Ba2V2Te2O11 (P21/m, no. 11); DFT-r2SCAN; strongest infrared line: 593 cm-1; strongest infrared line's intensity: 1734 km/mol; total infrared intensity: 12950 km/mol; highest polar longitudinal frequency: 993 cm-1
CaCd2P2 (P-3m1, no. 164); DFT-r2SCAN; strongest infrared line: 234 cm-1; strongest infrared line's intensity: 1816 km/mol; total infrared intensity: 2837 km/mol; highest polar longitudinal frequency: 309 cm-1
Zn2GeTe4 (I-42m, no. 121); r2SCAN+rVV10 and r2SCAN; strongest infrared line: 179 cm-1; strongest infrared line's intensity: 352 km/mol; total infrared intensity: 851 km/mol; highest polar longitudinal frequency: 233 cm-1
Zn2TaN3 (Cmc21, no. 36); DFT-r2SCAN; strongest infrared line: 699 cm-1; strongest infrared line's intensity: 1501 km/mol; total infrared intensity: 6298 km/mol; highest polar longitudinal frequency: 847 cm-1